Computed values

optB88-vdW//rev-vdW-DF2 predicts that BH2* → BH* + H* on Mo(111) (remark: not checked against measurements) has a ΔrE for separately adsorbed species of 0.12 eV.